DFT results

Q: What does r2SCAN on r2SCAN+rVV10 geometries give for a surface Co atom (bonded to 9 Co, and to Mo of the adsorbate; 0.2 Å below the adsorbate-free surface's top heavy atom) beside reacted MoCl5 (split into Cl4Mo (on Co) and Cl (on Co)) on Co(0001) (clean surface) (at a coverage of 1.19/nm²) (remark: other products may be lower)?
A: The Bader charge of Co (ground state) is -0.28 e, the Bader charge of Co (with the core hole, counting its charge) is -0.32 e, the local spin moment of Co (ground state) is 1.43 μB and the local spin moment of Co (with the core hole) is 0.37 μB.